Computed values

amorphous InGaZnO4 with a low mass density of 5.53 g cm⁻³, O atom (neighbours Ga at 1.80 Å (which has 4 O), Zn at 1.95 Å (4 O), In at 2.08 Å (3 O); 1.72 Å from the defect) at an O vacancy (charge 0; the missing O was bonded to 3 In and 1 Ga; nearest metals In at 2.2 Å, Ga at 2.2 Å, In at 2.4 Å, In at 2.8 Å and In at 3.0 Å) by LAK with a full core hole on r2SCAN geometries (remark: such values missed their lab check; a learned potential made the glass) → defect-induced shift of the same atom's O K-edge onset 0.61 eV, O K-edge XAS centroid shift vs. the same atom in the defect-free structure 0.02 eV
amorphous In-Ga-Zn-O (In:Ga:Zn = 1:2:1), O atom (of a hydroxyl; neighbours Zn at 1.99 Å (which has 4 O), Zn at 2.03 Å (4 O), Zn at 2.09 Å (4 O); H at 0.967 Å; 0.97 Å from the defect) at interstitial H (charge +1; as a hydroxyl; nearest metals Zn at 2.5 Å, Zn at 2.5 Å, Zn at 2.5 Å, Ga at 3.2 Å and Ga at 3.2 Å) by LAK with a full core hole on r2SCAN geometries (remark: such values missed their lab check; a learned potential made the glass) → defect-induced shift of the same atom's O K-edge onset 0.96 eV, O K-edge XAS centroid shift vs. the same atom in the defect-free structure 0.56 eV
amorphous In-Ga-Zn oxide (In:Ga:Zn = 1:3:2), O atom (of a hydroxyl; neighbours Ga at 1.85 Å (which has 4 O), Zn at 2.12 Å (5 O); H at 0.968 Å; 0.97 Å from the defect) at interstitial H (charge +1; as a hydroxyl; nearest metals Ga at 2.4 Å, Zn at 2.5 Å, Zn at 2.8 Å, Zn at 2.9 Å and Zn at 2.9 Å) by r2SCAN with half a core hole (remark: such values missed their lab check; a learned potential made the glass) → defect-induced shift of the same atom's O K-edge onset 2.09 eV, O K-edge XAS centroid shift vs. the same atom in the defect-free structure 1.17 eV
amorphous In-Ga-Zn-O (In:Ga:Zn = 5:1:3), O atom (neighbours Zn at 2.00 Å (which has 4 O), In at 2.17 Å (6 O), In at 2.17 Å (5 O), In at 2.20 Å (5 O); 2.75 Å from the defect) at an O vacancy (charge +2; the missing O was bonded to 3 In and 1 Zn; nearest metals In at 2.3 Å, In at 2.3 Å, Zn at 2.6 Å, In at 2.6 Å and In at 3.7 Å) by r2SCAN with half a core hole (remark: such values missed their lab check; a learned potential made the glass) → defect-induced shift of the same atom's O K-edge onset -0.61 eV, O K-edge XAS centroid shift vs. the same atom in the defect-free structure -0.14 eV